formula & symmetry & system & theory & result \\
\hline
ZrTiO4 & P2/c & (001) surface, 5.2 Å film & HSEsol & valence band maximum below the vacuum level 7.4 eV \\
Li₂VCoP₂ & P4̄m2 & - & PBE & DOS within ~0.4 eV of EF 0.637 states/eV per atom; spin polarization ratio near the Fermi energy 6.15 %; highest phonon frequency at q = 0 for the cell used in the calculation 402.9 cm^-1; highest spin moment of any atom 0.653 μB \\
AgCu₂Sn & P2₁/m & - & PBEsol & theoretical electronic band gap 0.0 eV \\
orthorhombic tantalum(V) nitride & - & (001) facet, 5.2 Å film & PET-OMAD-S (machine-learned potential) & surface formation energy 2.1 J/m^2 \\